DFT results

At the r²SCAN level, tetragonal NaMnVF6 (sodium manganese vanadium fluoride) in P42nm, no. 102 (+0.5% isotropic strain within the (001) plane) (remark: doubtful: the run may have ended in a false, metastable or unconverged electronic or spin state) shows a density of states within about 0.4 eV of the Fermi energy of 0.361 states/eV per atom and a spin polarisation of the electronic states near the Fermi level of 100 %.